Formula  Space group  Theory  Result
α-GaPO4  -  DFT-r2SCAN  m_n* parallel to the (001) plane 0.52 mₑ; electron effective mass along c 0.49 mₑ
CsBiCuCl6  C2  r2SCAN+rVV10  electron effective mass at 10° from [101] 4.6 mₑ; electron effective mass along b 9.9 mₑ; electron effective mass at 6° from [10−1] 16 mₑ
hexagonal Tl3Ga9O2S13  P-6  DFT-r2SCAN  m_n* parallel to the (001) plane 4.4 mₑ; electron effective mass along c 0.46 mₑ
monoclinic Cs3La2TbS6  C2/m  r2SCAN+rVV10  electron effective mass along b 0.53 mₑ; electron mass 8° off the a-axis 0.54 mₑ; electron effective mass at 8° from c* 0.60 mₑ
triclinic PbInTiI6  P1  r2SCAN+U+rVV10  electron effective mass at 14° from [111] 4.3 mₑ; electron effective mass at 11° from [11−1] 7.7 mₑ; electron effective mass at 10° from [1−1−1] 12 mₑ
FeClF  P42/mmc  r2SCAN+U  m_n* parallel to the (001) plane 11 mₑ; electron effective mass along c 14 mₑ
orthorhombic K5NaO2Br2  Amm2  r2SCAN+rVV10  effective mass of electrons along the crystallographic a axis 0.39 mₑ; electron effective mass along c 0.40 mₑ; electron effective mass along b 0.40 mₑ
C10H10N4O3  C2  r2SCAN+rVV10  electron effective mass along b 5.8 mₑ; effective mass of electrons along the crystallographic a axis 6.6 mₑ
orthorhombic Cs8P2S  Immm  r2SCAN+rVV10  electron effective mass along c 0.36 mₑ; effective mass of electrons along the crystallographic a axis 0.44 mₑ; electron effective mass along b 0.46 mₑ
triclinic C4H12F3FeN2O4S  P-1  r2SCAN+rVV10  effective mass of electrons along the crystallographic a axis 23 mₑ
KRhRuCl6  P312  r2SCAN+rVV10  m_n* parallel to the (001) plane 8.9 mₑ; electron effective mass along c 4.9 mₑ
tetragonal FrY(BH4)4  I4_1/a  DFT-r2SCAN  m_n* parallel to the (001) plane 3.1 mₑ; electron effective mass along c 1.4 mₑ
rhombohedral Rb4EuBr6  R-3c  r2SCAN+rVV10  m_n* parallel to the (001) plane 0.39 mₑ; electron effective mass along c 0.35 mₑ
trigonal Pb2TeBr2  P-3m1  r2SCAN+rVV10  m_n* parallel to the (001) plane 0.20 mₑ; electron effective mass along c 32 mₑ
tetragonal PbPa2NpO8  I-4m2  DFT-r2SCAN  m_n* parallel to the (001) plane 6.3 mₑ; electron effective mass along c 3.0 mₑ
Tl2CuNiCl6  I4/mmm  r2SCAN+U  m_n* parallel to the (001) plane 2.1 mₑ; electron effective mass along c 8.7 mₑ
monoclinic SrAs2O4  C2/m  r2SCAN+rVV10  electron effective mass m_e* at 2° from c 0.64 mₑ; electron effective mass along b 1.1 mₑ; m_n* at 2° to the bc-plane normal 4.7 mₑ
tetragonal BeZnSn2As4  I-4  DFT-r2SCAN  m_n* parallel to the (001) plane 0.094 mₑ; electron effective mass along c 0.13 mₑ
monoclinic In2CrZr2S6  C2/m  DFT-r2SCAN  electron mass 8° off the a-axis 0.59 mₑ; electron effective mass along b 1.9 mₑ; electron effective mass at 8° from c* 2.5 mₑ
triclinic Fe9Ti3O16  P-1  r2SCAN+U  electron effective mass perpendicular to the bc plane 26 mₑ; effective electron mass along a direction 17° from [010] 40 mₑ
Gd2Mo4O15  P-1  DFT-r2SCAN  electron effective mass m_e* at 17° from c 12 mₑ; m_n* at 21° to the bc-plane normal 20 mₑ
orthorhombic Cd(HF2)2  Fddd  DFT-r2SCAN  electron effective mass along b 0.49 mₑ; effective mass of electrons along the crystallographic a axis 0.50 mₑ; electron effective mass along c 0.55 mₑ
monoclinic K2USnTe4  P2/m  r2SCAN+rVV10  electron effective mass along b 2.8 mₑ; electron effective mass at 4° from [10−1] 33 mₑ
orthorhombic CsOCN  Ima2  DFT-r2SCAN  electron effective mass along b 0.52 mₑ; electron effective mass along c 0.53 mₑ; effective mass of electrons along the crystallographic a axis 0.58 mₑ